Calculated properties

When tetragonal MnNbO4 [I-4m2] is calculated with AM05, the density of states within about 0.2 eV of the Fermi level is 0.222 states/eV per atom, the spin polarisation near the Fermi level is 73.23 % and the largest spin moment on one atom is 3.527 μB.
When the (10-10) hexagonal MgIn2P2 surface [P63/mmc] (thickness t = 13.6 Å) is calculated with DFT-HSE06, the density of states within about 0.2 eV of the Fermi level is 0.336 states/eV per atom.
When trigonal HfTaCN [P3m1] is calculated with DFT-HSE06, the density of states within about 0.2 eV of the Fermi level is 0.157 states/eV per atom and the mean Fermi velocity is 5.331 10⁵ m/s.
We ran DFT-HSE06 on the (100) orthorhombic VPd surface [Pnma] (thickness t = 9.2 Å) and found that its density of states within about 0.2 eV of the Fermi level is 0.404 states/eV per atom, its spin polarisation near the Fermi level is -27.52 % and its largest spin moment on one atom is 2.573 μB.
We ran DFT-PBEsol on the (11-20) surface of PtNiO2 [R-3m] (7.1 Å film) (remark: not the ground state) and found that its density of states within about 0.2 eV of the Fermi level is 0.555 states/eV per atom and its largest spin moment on one atom is 0.964 μB.
When the (0001) trigonal Ag8Cu surface [P-31m] (thickness t = 20.8 Å) is calculated with DFT (LDA), the density of states within about 0.2 eV of the Fermi level is 0.288 states/eV per atom.
We ran DFT-PBEsol on the (010) orthorhombic La3Al2Sn2 surface [Immm] (thickness t = 9.1 Å) and found that its density of states within about 0.2 eV of the Fermi level is 0.972 states/eV per atom.
We ran DFT-r2SCAN on the (110) tetragonal Sc2RuPd surface [P4/mmm] (thickness t = 9.1 Å) and found that its density of states within about 0.2 eV of the Fermi level is 0.621 states/eV per atom.
We ran DFT-HSE06 on the (100) surface of ZrTaAg [P4/nmm] (8.5 Å film) and found that its density of states within about 0.2 eV of the Fermi level is 0.593 states/eV per atom.
When the (110) tetragonal CaY2Cu surface [P4/mmm] (thickness t = 7.4 Å) is calculated with DFT-HSE06, the density of states within about 0.2 eV of the Fermi level is 0.635 states/eV per atom.
We ran HSEsol on the (10-10) hexagonal La3RuIn surface [P63/mmc] (thickness t = 19.5 Å) and found that its density of states within about 0.2 eV of the Fermi level is 0.503 states/eV per atom.
When a (101)-cut slab of Sr3Co2O4Cl2 (approx. thickness 8 Å, Ni instead of the outermost Co) is calculated with DFT-PBEsol, the density of states within about 0.2 eV of the Fermi level is 0.497 states/eV per atom, the spin polarisation near the Fermi level is -88.52 % and the largest spin moment on one atom is 1.715 μB.